PBEsol ΔSCF on r²SCAN+rVV10 geometries predicts that an N atom (bonded to 2 C and Sn; one of 2 alike) of intact adsorbed Sn(NMe2)4 on adsorbate-free Cu (111) facet (coverage 0.67 per nm²) (remark: not checked against measurements; partly dissociated, with a bond stretched by over 18%; at best metastable, as a reacted form is lower) has a core-level N 1s binding-energy shift (relative to N bonded to 2 C and Sn in gaseous Sn(NMe2)4, after adding the adsorbate-free surface's work function) of -1.23 eV.
r²SCAN+rVV10 gives the reaction NH3(g) → N(surface) + 3/2 H2(g) on initially bare W(110), after adsorbing 1.2 N per nm² (0.85 nm² cell) (remark: this method missed its lab check) a mean reaction energy (from zero up to this coverage) of -1.16 eV.
HSE06-D3(BJ)//r²SCAN+rVV10 predicts that a neutral S atom on N's site in H-covered GaN(000-1) (H on three top atoms in four, 1.05 nm² cell) (remark: r2SCAN+rVV10 missed its lab check; includes a rearrangement of the surface; its electronic state is in doubt; other bonds change too; the polar slab has an unscreened field) has a segregation energy from the fifth atomic layer to the top atomic layer (a covered site) (negative if favourable) of -1.60 eV.
RPBE//rev-vdW-DF2 predicts that the elementary step SiCl4* → SiCl3* + Cl* on the Si termination of tetragonal WSi2(112) at 12.1 nm⁻² O precoverage (1.24 nm² cell) (remark: the surface itself rearranges; the barrier may be too high, as the path starts above the reactants' lowest state; the layer rearranges into a higher form than its reference, and a lower one may exist; may include a further rebuilding of the surface; the barrier may be too low, as DFT didn't follow the whole path; the reactant is unbound in this method, so this means little) has an activation barrier from the adsorbed reactant of 2.36 eV.
TASK predicts that a regular O atom (as a self-trapping site) near the interface of amorphous HfO2 on amorphous InGaZn4O7 (3.6 Å into the amorphous HfO2 from interface 2, at a site bonded to 3 Hf) (remark: one site in one model; the glass itself may hold the carrier; the same calculation in HSE06 missed its lab check) has a transition level above valence band of amorphous InGaZn4O7 (+1/0) of 0.08 eV.
binary-encounter-Bethe (BEB) theory on G0W0 levels//ωB97X-D3(BJ) predicts that gaseous SiH2(iPr) (name: dihydrido(isopropyl)silicon) (remark: not checked against measurements) has a total electron-impact ionization cross section at 70 eV of 13.4 Å², a total electron-impact ionization cross section at 100 eV of 12.7 Å², a total electron-impact ionization cross section at 200 eV of 9.73 Å², a total electron-impact ionization cross section at 500 eV of 5.53 Å² and a total electron-impact ionization cross section at 1000 eV of 3.31 Å².
r²SCAN on r²SCAN+rVV10 geometries predicts that an unsupported (111) nanosheet comprising 6 cationic layers of orthorhombic Pca21-Hf0.5Zr0.5O2 (polar axis c, Hf and Zr in alternate planes, with 1 × (OH⁻ added on the positive face and H⁺ added on the negative face), doped with 1 Si for Hf per 45 Å² cell, dopants in the outermost cation layer at the polarization's positive face) (remark: not checked against measurements; sensitive to the arrangement of H) has a change on doping in the vacuum-level step (polarization's positive face minus polarization's negative face) of -0.28 eV.
r²SCAN on HSE06 geometries gives Zr on Al's site next to Zr on Al's site in alpha-Al2O3 (space group R-3c) (charge +1, spin 1/2, about D3 symmetry, nucleus: O with 3 Al at 1.85 to 2.00 Å and 1 Zr at 2.02 Å, 2.02 Å from the atom with the most spin, mean of 6 alike) (remark: in a test radical the isotropic part was over 25% off the all-electron value) an isotropic ¹⁷O hyperfine coupling a of -3.11 MHz and an axial ¹⁷O hyperfine coupling b (A∥ = a + 2b) of -2.02 MHz.
HSE06 on r²SCAN geometries gives an H atom (of a hydroxyl; nearest O at 1.000 and 1.73 Å; its O has Ga at 2.05 Å (which has 5 O), In at 2.20 Å (6 O), In at 2.47 Å (5 O)) at interstitial H (charge +1; as a hydroxyl; nearest metals Ga at 2.4 Å, In at 2.6 Å, In at 2.7 Å, In at 2.9 Å and In at 3.1 Å) in amorphous In-Ga oxide (In:Ga = 3:1) (remark: such values missed their lab check, which had only other elements; a learned potential made the glass) a quadrupole coupling C_Q of ²H of 0.194 MHz and a field-gradient asymmetry η of 0.04.
harmonic transition-state theory on RPBE//rev-vdW-DF2 predicts that the reaction Ru(dmpd)2* → Ru(dmpd)* + dmpd* on Ru(10-11) (dmpd: 2,4-dimethylpentadienyl) (remark: the path may rise further; only an estimate, as no saddle converged) has a log10 of the backward rate constant in s⁻¹ (300 °C, per site at unit coverages) of -16.2 and a log10 of the reaction probability per collision from the gas (300 °C) of -13.3.
DFT-HSE06 predicts that V_N + F near the Si3N4/Si(001) interface (3.7 Å into the amorphous Si3N4 from interface 1) (remark: one site in one model; this method missed its lab check) has an isotropic Si-29 hyperfine coupling of the atom with the most spin (charge state +1) of -341.5 MHz.
DFT-HSE06 predicts that Au on Ga's site in β-Ga2O3 (space group C2/m) (on the Ga site with 6 O neighbours at a mean 2.00 Å, net spin 0 μB at charge 0 and 1 μB at charge -1) (remark: such energies were too low in their lab check) has a vertical photoionization energy (electron release from charge -1) of 2.32 eV.